First-principles data

| Formula | System | Theory | Remark | Ir 4f7/2 binding energy (referenced to the Fermi level, calibrated to one measured line) [eV] | Ir 4f7/2 BE shift from the substrate signal [eV] |
|---|---|---|---|---|---|
| clean Ir(111) | surface Ir atom (bonded to 9 Ir, and to Zn of the adsorbate; level with the adsorbate-free surface's top heavy atom; one of 3 alike) beside reacted ZnMe2 (split into CH3Zn (on Ir) and CH3 (on Ir)), surface coverage 0.98 nm⁻² | PBEsol ΔSCF on r2SCAN+rVV10 geometries | its lab check passed, but had no case like this; other products may be lower | 60.31 | -0.49 |